First-principles data

otherwise H-covered Ge(110), reaction CH3* + H* → CH4(g) (recombinative desorption) at two top atoms that face each other across a trough (Ge-CH3 and Ge-H), 1.36 nm² cell / RPBE//r2SCAN+rVV10 (remark: not checked against measurements; a state with two lone dangling bonds may have a lower, spin-polarized form) / net reaction energy to the desorbed, separated products 0.64 eV / reaction energy to the adsorbed products, before desorption 0.68 eV / ΔE_des of the gaseous product -0.04 eV
the reaction CH3CH(CH3)NCHCHNC(CH3)CH3* + O* → CH3CH(CH3)NCHCNC(CH3)CH3* + OH* on Ni(111) / optB88-vdW//rev-vdW-DF2 (remark: not checked against measurements) / ΔE of reaction with adsorbates at infinite separation 0.02 eV